DFT results

With HSE, we obtain for Sc on Hf's site next to Ti on Hf's site in HfO2 (space group Pca21) (charge 0, spin 1/2, about C1 symmetry, nucleus: Hf with 7 O at 2.03 to 2.26 Å, 4.65 Å from the atom with the most spin) (remark: hardly checked against measurements for such a metal; a lower, rearranged state exists; the electron may be partly the host's own; the isotropic part lacks core polarization) a ¹⁷⁷Hf isotropic hyperfine parameter a_iso of 3.03 MHz and a ¹⁷⁷Hf anisotropic hyperfine parameter b (A∥ = a + 2b) of 0.87 MHz.